hydroxylated monoclinic HfO2(-111), with 2.3 terminal OH and 2.3 bridging OH per nm², reaction [C4H9S]* + MoO2Cl2 → Cl* + [C4H9S]MoO2Cl at a full inhibitor layer of butanethiol (bound by BuSH + OH* → C4H9S* + H2O; 3.8 per nm²), 1.31 nm² cell, gas at 10 Pa | transition-state theory on r²SCAN+rVV10 (remark: not checked against measurements; in the adsorbed product the ligand only bridges to the surface; with estimated vibrations) | Arrhenius activation energy of the gaseous product's desorption step, 400 °C: 1.50 eV | log10 of the prefactor of desorption of the gaseous product in s⁻¹ at 400 °C: 18.7 | common logarithm of k_des in s⁻¹ for the volatile product at 400 °C: 7.4
clean (111) facet of Pt, reaction C5H7O2* + H2 → Hacac + H* at a full inhibitor layer of acetylacetone (enol) (bound by Hacac → C5H7O2* + ½ H2; 2.4 per nm²), 1.67 nm² cell, gas at 10 Pa | transition-state theory on r²SCAN+rVV10 (remark: this method missed its lab check on layers' densities and losses) | Arrhenius activation energy of the gaseous product's desorption step, 250 °C: 1.08 eV | log10 of the prefactor of desorption of the gaseous product in s⁻¹ at 250 °C: 18.2 | common logarithm of k_des in s⁻¹ for the volatile product at 250 °C: 7.8
hydroxylated monoclinic ZrO2(-111), with 4.5 bridging OH per nm², carrying the product of O-H* + RuCpEt(CO)2 → O-RuEt(CO)2* + CpH, reaction RuEt(CO)2* + H2 → RuH(CO)2* + C2H6, 1.33 nm² cell, gas at 10 Pa | transition-state theory on HSE06-D3(BJ)//r²SCAN+rVV10 (remark: not checked against measurements; the reference surface relaxed to a lower form) | Arrhenius activation energy of the gaseous product's desorption step, 250 °C: 0.30 eV | common logarithm of k_des in s⁻¹ for the volatile product at 250 °C: 11.3
amorphous Si3N4 with 4.3 NH2 and 4.3 NH per 100 Å² of surface, reaction N-H* + Ru(EtCp)2 → N-Ru(EtCp)* + EtCpH (Ru(EtCp)2 = bis(ethylcyclopentadienyl)ruthenium) at a full inhibitor layer of (3-aminopropyl)triethoxysilane (bound by APTES → SiC9H22NO3* + H*; 1.7 per nm²), less one molecule per cell,, 1.16 nm² cell, gas at 10 Pa | transition-state theory on rev-vdW-DF2//r²SCAN+rVV10 (remark: not checked against measurements; its edge-sharing tetrahedra may be unusually reactive; one patch of a glass that a learned potential made; the separated products may be too high; the slab has a lower form; with estimated vibrations) | Arrhenius activation energy of the gaseous product's desorption step, 250 °C: 0.80 eV | common logarithm of k_des in s⁻¹ for the volatile product at 250 °C: 10.7
NH-terminated TiN(111) (a full NH monolayer on the sites of the next N layer), reaction N-H* + MoOCl4 → N-MoOCl3* + HCl, 0.93 nm² cell, gas at 10 Pa | transition-state theory on r²SCAN+rVV10 (remark: not checked against measurements; the path was followed in a higher electronic state) | Arrhenius activation energy of the gaseous product's desorption step, 250 °C: 0.39 eV | log10 of the prefactor of desorption of the gaseous product in s⁻¹ at 250 °C: 14.8 | common logarithm of k_des in s⁻¹ for the volatile product at 250 °C: 11.0
a-SiO2 (4.1 OH/nm²), reaction C10H23Si* + H2 → C10H24Si + H* at a full inhibitor layer of (dimethylamino)dimethyl(octyl)silane (bound by SiMe2(nOct)(NMe2) + H* → SiC10H23* + C2H7N; 2.8 per nm²), 1.45 nm² cell, gas at 10 Pa | transition-state theory on ωB97M-V//r²SCAN+rVV10 (remark: r2SCAN+rVV10 missed its lab check on layers' densities and losses; one patch of a glass that a learned potential made; the reference surface relaxed to a lower form; the slab has a lower form) | Arrhenius activation energy of the gaseous product's desorption step, 250 °C: 1.09 eV | common logarithm of k_des in s⁻¹ for the volatile product at 250 °C: 8.8
GaN(0001), with OH on three in four of the top Ga atoms and H2O on the rest, reaction O-H* + MoF6 → O-MoF5* + HF, 1.05 nm² cell, gas at 10 Pa | transition-state theory on rev-vdW-DF2//r²SCAN+rVV10 (remark: not checked against measurements; the polar slab has an unscreened field; the slab has a lower form) | Arrhenius activation energy of the gaseous product's desorption step, 250 °C: 0.86 eV | common logarithm of k_des in s⁻¹ for the volatile product at 250 °C: 8.8
(2×1)-reconstructed Si(100) with each dimer capped by one NH2 and one H (NH2 groups all on the same side of the row), reaction N-H* + Hf(MeCp)2Me(OMe) → N-Hf(MeCp)2(OMe)* + CH4 (Hf(MeCp)2Me(OMe) = methoxo(methyl)bis(methylcyclopentadienyl)hafnium), 1.18 nm² cell, gas at 10 Pa | transition-state theory on optB88-vdW//r²SCAN+rVV10 (remark: not checked against measurements) | Arrhenius activation energy of the gaseous product's desorption step, 250 °C: 0.03 eV | common logarithm of k_des in s⁻¹ for the volatile product at 250 °C: 12.5
Cu2O(100) with 5.6 bridging OH per nm² (a model of copper's native oxide), carrying the product of O-H* + Ru(acac)2(CO)2 → O-Ru(acac)(CO)2* + Hacac, reaction Ru(acac)(CO)2* + H2 → RuH(CO)2* + Hacac, 1.43 nm² cell, gas at 10 Pa | transition-state theory on HSE06-D3(BJ)//r²SCAN+rVV10 (remark: not checked against measurements; the precursor's own reaction is doubtful; the reference surface relaxed to a lower form; the surface rearranged as it relaxed) | Arrhenius activation energy of the gaseous product's desorption step, 250 °C: 1.60 eV | common logarithm of k_des in s⁻¹ for the volatile product at 250 °C: 4.3
a-WO3 surface (4.1 OH nm⁻²) representing the native oxide of tungsten, reaction O-H* + MoO2Cl2 → O-MoO2Cl* + HCl at a full inhibitor layer of trimethoxy(propyl)silane (bound by Si(nPr)(OMe)3 + H* → SiC5H13O2* + CH4O; 2.0 per nm²), less one molecule per cell,, 1.46 nm² cell, gas at 10 Pa | transition-state theory on r²SCAN+rVV10 (remark: not checked against measurements; one patch of a glass that a learned potential made; the separated products may be too high; with estimated vibrations) | Arrhenius activation energy of the gaseous product's desorption step, 400 °C: 0.35 eV | log10 of the prefactor of desorption of the gaseous product in s⁻¹ at 400 °C: 15.7 | common logarithm of k_des in s⁻¹ for the volatile product at 400 °C: 13.1
native oxide of molybdenum, modeled as amorphous MoO3 with 4.1 OH per nm², reaction [C2H5O]* + HfCl4 → Cl* + [C2H5O]HfCl3 at a full inhibitor layer of ethanol (bound by EtOH + OH* → C2H5O* + H2O; 3.4 per nm²), 1.46 nm² cell, gas at 10 Pa | transition-state theory on r²SCAN+rVV10 (remark: not checked against measurements; one patch of a glass that a learned potential made; with estimated vibrations) | Arrhenius activation energy of the gaseous product's desorption step, 250 °C: 1.03 eV | log10 of the prefactor of desorption of the gaseous product in s⁻¹ at 250 °C: 19.6 | common logarithm of k_des in s⁻¹ for the volatile product at 250 °C: 9.6
amorphous RuO2 film on Ru(0001) bearing 3.8 OH/nm² (model of the native oxide on Ru), reaction C2H3O2* → CH3* + CO2 at a full inhibitor layer of acetic acid (bound by AcOH + OH* → C2H3O2* + H2O; 3.8 per nm²), 1.57 nm² cell | transition-state theory on rev-vdW-DF2//r²SCAN+rVV10 (remark: r2SCAN+rVV10 missed its lab check on layers' densities and losses; its electronic state is in doubt; one patch of a glass that a learned potential made) | Arrhenius activation energy of the gaseous product's desorption step, 250 °C: 0.44 eV | common logarithm of k_des in s⁻¹ for the volatile product at 250 °C: 11.1
amorphous Al2O3 with 7.2 OH per nm², reaction O-H* + MoO2(acac)2 → O-MoO2(acac)* + Hacac (MoO2(acac)2 = bis(acetylacetonato)dioxomolybdenum) at a full inhibitor layer of bis(dimethylamino)dimethylsilane (bound by SiMe2(NMe2)2 + H* → SiC4H12N* + C2H7N; 1.8 per nm²), less one molecule per cell,, 1.11 nm² cell, gas at 10 Pa | transition-state theory on optB88-vdW//r²SCAN+rVV10 (remark: not checked against measurements; one patch of a glass that a learned potential made; the slab has a lower form; with estimated vibrations) | Arrhenius activation energy of the gaseous product's desorption step, 250 °C: 0.84 eV | common logarithm of k_des in s⁻¹ for the volatile product at 250 °C: 9.9
clean (110) facet of W, reaction [C6H5N]H* + Hf(OiPr)4 → [C6H5N]Hf(OiPr)3* + iPrOH (Hf(OiPr)4 = tetraisopropoxohafnium) at a full inhibitor layer of aniline (bound by aniline → C6H6N* + ½ H2; 2.7 per nm²), 1.48 nm² cell, gas at 10 Pa | transition-state theory on r²SCAN+rVV10 (remark: not checked against measurements; the separated products may be too high; with estimated vibrations) | Arrhenius activation energy of the gaseous product's desorption step, 250 °C: 1.01 eV | log10 of the prefactor of desorption of the gaseous product in s⁻¹ at 250 °C: 16.8 | common logarithm of k_des in s⁻¹ for the volatile product at 250 °C: 7.0
bare Cu(111), reaction C8H17S* + H2 → OctSH + H* at a full inhibitor layer of 1-octanethiol (bound by OctSH → C8H17S* + ½ H2; 6.1 per nm²), 1.48 nm² cell, gas at 10 Pa | transition-state theory on rev-vdW-DF2//r²SCAN+rVV10 (remark: r2SCAN+rVV10 missed its lab check on layers' densities and losses) | Arrhenius activation energy of the gaseous product's desorption step, 250 °C: 1.25 eV | common logarithm of k_des in s⁻¹ for the volatile product at 250 °C: 8.3
rutile SnO2(110) bearing 4.7 on-top (terminal) OH and 4.7 bridging OH per square nanometre, reaction O-H* + MoCl5 → O-MoCl4* + HCl, 1.29 nm² cell, gas at 10 Pa | transition-state theory on HSE06-D3(BJ)//r²SCAN+rVV10 (remark: not checked against measurements; other bonds change too; sensitive to the slab's thickness) | Arrhenius activation energy of the gaseous product's desorption step, 250 °C: 0.25 eV | common logarithm of k_des in s⁻¹ for the volatile product at 250 °C: 12.2
clean (0001) facet of Ru, reaction C11H19O2* + H2 → Hthd + H* at a full inhibitor layer of 2,2,6,6-tetramethyl-3,5-heptanedione (enol) (bound by Hthd → C11H19O2* + ½ H2; 1.9 per nm²), 1.57 nm² cell, gas at 10 Pa | transition-state theory on rev-vdW-DF2//r²SCAN+rVV10 (remark: r2SCAN+rVV10 missed its lab check on layers' densities and losses) | Arrhenius activation energy of the gaseous product's desorption step, 250 °C: 1.21 eV | common logarithm of k_des in s⁻¹ for the volatile product at 250 °C: 10.1
H-passivated 4H-SiC(0001) with one H atom per top-layer Si, reaction Si-H* + Hf(NEtMe)4 → Si-Hf(NEtMe)3* + HNEtMe (Hf(NEtMe)4 = tetrakis(ethylmethylamido)hafnium), 1.56 nm² cell, gas at 10 Pa | transition-state theory on rev-vdW-DF2//r²SCAN+rVV10 (remark: not checked against measurements; on the hexagonally stacked one of this polytype's two terraces) | Arrhenius activation energy of the gaseous product's desorption step, 250 °C: 0.34 eV | common logarithm of k_des in s⁻¹ for the volatile product at 250 °C: 12.7
clean (110) facet of Mo, reaction C8H17S* + H2 → OctSH + H* at a full inhibitor layer of 1-octanethiol (bound by OctSH → C8H17S* + ½ H2; 5.9 per nm²), 1.54 nm² cell, gas at 10 Pa | transition-state theory on optB88-vdW//r²SCAN+rVV10 (remark: r2SCAN+rVV10 missed its lab check on layers' densities and losses) | Arrhenius activation energy of the gaseous product's desorption step, 250 °C: 2.75 eV | common logarithm of k_des in s⁻¹ for the volatile product at 250 °C: -5.2
amorphous InGaZnO4 with 6.9 OH per nm², reaction Mo(PhEt)2 → Mo(PhEt)* + PhEt (Mo(PhEt)2 = bis(ethylbenzene)molybdenum), 1.16 nm² cell, gas at 10 Pa | transition-state theory on r²SCAN+rVV10 (remark: not checked against measurements; one patch of a glass that a learned potential made; the slab has a lower form) | Arrhenius activation energy of the gaseous product's desorption step, 250 °C: 0.49 eV | log10 of the prefactor of desorption of the gaseous product in s⁻¹ at 250 °C: 16.7 | common logarithm of k_des in s⁻¹ for the volatile product at 250 °C: 12.0
wurtzite-type CoO(0001) surface with a bridging OH coverage of 5.7 nm⁻² (model of the native oxide of Co), reaction Ru(tmm)(CO)3 → Ru(tmm)(CO)2* + CO (Ru(tmm)(CO)3 = tricarbonyl(trimethylenemethane)ruthenium) at a full inhibitor layer of butylphosphonic acid (bound by BuPO3H2 → PC4H10O3* + H*; 2.8 per nm²), less one molecule per cell,, 1.40 nm² cell, gas at 10 Pa | transition-state theory on optB88-vdW//r²SCAN+rVV10 (remark: not checked against measurements; a product has no bond to the surface, and might desorb; the separated products may be too high; this method nearly closes the oxide's gap; with estimated vibrations) | Arrhenius activation energy of the gaseous product's desorption step, 250 °C: 0.83 eV | common logarithm of k_des in s⁻¹ for the volatile product at 250 °C: 7.7
amorphous Ta2O5 with 4.7 OH/nm² after O-H* + Mo(C6H6)2 → O-Mo(C6H6)(C6H6·H)*, reaction Mo(C6H6)(C6H6·H)* + H2 → MoH(C6H6)* + C6H6·H2, 1.27 nm² cell, gas at 10 Pa | transition-state theory on optB88-vdW//r²SCAN+rVV10 (remark: not checked against measurements; one patch of a glass that a learned potential made; the slab has a lower form; with estimated vibrations) | Arrhenius activation energy of the gaseous product's desorption step, 250 °C: 2.00 eV | common logarithm of k_des in s⁻¹ for the volatile product at 250 °C: -0.5